First-principles data

At the optB88-vdW//r2SCAN+rVV10 level, butanethiol adsorbed on (101)-oriented α-cristobalite SiO2 capped with 4.9 OCH3 per nm² of surface (surface cell area 1.63 nm²) (remark: not checked against measurements) shows a molecular E_ads, negative for exothermic adsorption of -0.62 eV.